Computed values

compound; space group; case; method; average volume per atom [Å3/atom]
C1 Mo1 N5 Ti5; P3m1; -; HSE03; 9.5
B4 Ba2 Cu1 Ir2 Rh1; C222; -; r2SCAN+rVV10; 17.0
Cd1 Pb1 Sn1 Te3; Imm2; -; PBEsol; 30.5
CaO2; Immm; at 2.5 GPa; r2SCAN; 12.5
Au2 Br1 Cs3; Immm; -; LDA; 42.0
Ca3 Se1 Te2; Immm; -; PET-MAD-S 1.6 (machine-learned potential); 30.4
N1 Ti1 V1; P4/mmm; -; r2SCAN; 11.4
Ge2 Mg1 Pt1 Sr1; I-4m2; -; SOGGA11; 21.4